Computed values

| formula | space group | method | remark | bulk modulus [GPa] |
|---|---|---|---|---|
| Ir4Co | I4/m | SevenNet-l3i5 (machine-learned potential) | - | 313 |
| NbVO₅ | No. 31 | HISS | - | 127 |
| TaNb₂Mn₃ | No. 123 | PET-OMat-S (machine-learned potential) | - | 216 |
| Ru5Co3Ge2Si6 | P4mm | r²SCAN | doubtful | 242 |
| Y₆N₅F | No. 12 | SevenNet-0 (machine-learned potential) | - | 146 |
| CdAl₄As₄Se | No. 160 | MACE-MPA-0 (machine-learned potential) | - | 72 |
| RhSnTe | No. 14 | PBEsol | - | 108 |
| LaPdAuGe₂ | No. 129 | PET-MAD-S 1.6 (machine-learned potential) | - | 100 |
| Hf5RuZn4 | P4/mmm | PBEsol | - | 140 |
| MgLuNO | No. 123 | r²SCAN | - | 171 |
| WPd₉Zn₂ | No. 123 | PBEsol | - | 198 |
| AlGeO₃ | No. 162 | PBEsol | - | 137 |
| Mg₄SnGeO₈ | No. 216 | rigid-ion Morse (force field) | - | 152 |
| Ti3Ir2NiSi3 | P-62m | PBEsol | - | 212 |
| Fe4Pt3Ni | C2/m | EAM (force field) | - | 185 |
| PtPd₂Te₃Se₃ | No. 156 | PET-OMat-S (machine-learned potential) | - | 54 |